Simulation summary

At the LDA level, antimony replacing selenium (Sb(Se)) (site 2 of 3) in Mo3TiS5Se3 [Cm] (1/6 substitution) (remark: doubtful: it includes the strain energy of another functional's geometry) shows a substitution energy E_sub of 1.85 eV. At the r2SCAN level, a neutral vacant cadmium site (Va(Cd)) (site 2 of 3) in Cd5PbSe6 [R3] (relative to the pure elements, supercell of 24 atoms) shows a formation energy of 2.26 eV.